[DFT-r2SCAN] IrNiGe2 (Pmc21, #26): ρλ along the worst axis = 30.6 ×10⁻¹⁶ Ω m²
[DFT-r2SCAN] InYLa2C (P4/mmm, #123): ρλ along the worst axis = 74.6 ×10⁻¹⁶ Ω m²
[DFT-r2SCAN] AlGa2Y6 (Immm, #71): ρλ along the worst axis = 113 ×10⁻¹⁶ Ω m²
[DFT-r2SCAN] Ru2AlSi (P4/mmm): ρλ along the worst axis = 10.4 ×10⁻¹⁶ Ω m²
[DFT-r2SCAN] GaPtSc2 (P21/m, #11): ρλ along the worst axis = 41.0 ×10⁻¹⁶ Ω m²
[DFT-r2SCAN] PtFe4Hf5 (P4/mmm, #123): ρλ along the worst axis = 24.2 ×10⁻¹⁶ Ω m²
[r2SCAN+U] V4O7F5 (C2): ρλ along the worst axis = 191 ×10⁻¹⁶ Ω m², transport spin polarisation = 100 %
[DFT-r2SCAN] ZnThGe2 (I4/mmm, #139): ρλ along the worst axis = 122 ×10⁻¹⁶ Ω m²